We ran SevenNet-l3i5 (machine-learned potential) on NbZr2HfO8 (Pmm2, No. 25) and found that its formation energy is -3.1 eV/atom. We ran GGA-PBEsol on Zr2N2O (I4/mmm, No. 139) and found that its formation energy is -2.2 eV/atom.